Compound & Symmetry & System & Functional & Exfoliation energy at the HSE06+MBD-FI level [meV Å⁻²] \\
\hline
ZrP$_2$O$_6$F$_2$ & P-3m1 & scheme: MBD-FI, parts: layers & HSE06+MBD-FI (on r2SCAN+D3's structures) & 10.4 \\